We ran r2SCAN+rVV10 on polar orthorhombic (Pca21) ZrO2 with Sc on 3.12% of the cation sites and H on 1.56% of the anion sites (stress-free, one quasi-random Zr31ScO63H cell) and found that its effective coordination number of Sc is 6.9, its mean bond length of Sc is 2.154 Å, its effective coordination number of Zr is 6.8, its mean bond length of Zr is 2.145 Å, its effective coordination number of O is 3.4 and its mean bond length of O is 2.144 Å.
We ran r2SCAN on HSE06 geometries on a technetium-on-gallium substitution in GaN (charge +1, spin 1/2, about Cs symmetry, nucleus: Ga with 4 N at 1.93 to 1.99 Å, 3.21 Å from the atom with the most spin, mean of 2 alike) (remark: the isotropic part lacks core polarization; in a test radical the isotropic part was over 25% off the all-electron value) and found that its isotropic ⁶⁹Ga hyperfine coupling a is 85.6 MHz and its axial ⁶⁹Ga hyperfine coupling b (A∥ = a + 2b) is 5.76 MHz.
When the reaction Ge-S + H2S → Ge-SH + H-S of one molecule with one Ge-S bond in non-crystalline GeS2 (via the lowest-energy TS located among the bonds studied) is calculated with PBE0-D3(BJ) on r2SCAN+rVV10 geometries (remark: barely checked against measurements; a learned potential made the glass; probably about 0.2 eV too low, to judge by coupled cluster on molecules; the attacked bond doesn't fully break), the activation barrier (from the molecule's lowest state beside the bond) is 0.87 eV.
We ran r2SCAN meta-GGA on Pca2₁ ZrO2 ((011) film, -2% biaxial strain, homogeneous switching via Pbcm with O crossing the cation planes) (remark: the same calculation in r2SCAN+rVV10 missed its lab check; real films switch at far lower fields) and found that its intrinsic coercive field from the path's steepest slope (forward) is 14.5 MV/cm and its intrinsic coercive field from the path's steepest slope (backward) is 14.5 MV/cm.
When an O atom (neighbours Ga at 2.02 Å (which has 4 O), In at 2.10 Å (5 O), Ga at 2.20 Å (5 O), In at 2.23 Å (5 O); 2.4 Å from the defect) at an O vacancy (charge 0; the missing O was bonded to 3 In and 1 Ga; nearest metals Ga at 1.8 Å, In at 2.0 Å, In at 2.0 Å, In at 2.8 Å and In at 3.6 Å) in amorphous In-Ga oxide (In:Ga = 1:2) is calculated with r2SCAN ΔSCF (remark: not checked against measurements; a learned potential made the glass), the core-level O 1s binding-energy shift (relative to its element's mean in the defect-free film) is 0.22 eV.
We ran HISS on the germanium-magnesium pair (Ge_C–Mg_C) in diamond (C) (spin magnetic moments of 1 and 0 μB in charge states -1 and -2, respectively) (remark: it has rearranged away from the named sites; the pair isn't bound at some charges; this method missed its lab check) and found that its transition level above valence band (-1/-2) is 5.33 eV and its transition level below conduction band (-1/-2) is 0.69 eV.
We ran optB88-vdW//rev-vdW-DF2 on the elementary step N2O* → N2* + O* on Rh(111) precovered with 1.9 cyclopentadienyl groups per nm² (surface cell area 1.57 nm²) (remark: the same calculation in rev-vdW-DF2 missed its lab check on clean surfaces' barriers) and found that its activation barrier from the adsorbed reactant is 0.05 eV, its reverse activation barrier from the separately adsorbed products is 2.45 eV and its energy of the transition state relative to the gas-phase reactant is -0.80 eV.
When Hf(C10H14N2O8)(H2O)2²⁺ (aq) (square antiprismatic, singlet, ligand bound by 2 amine N and 4 carboxyl O, protonated at carboxyl O ×2; ligand, in any protonation state: ethylenediaminetetraacetate) is calculated with ωB97M-V/SMD//B3LYP-D4 with 12 explicit outer waters, the total intrinsic atomic orbital charge on the outer waters is 0.58 e.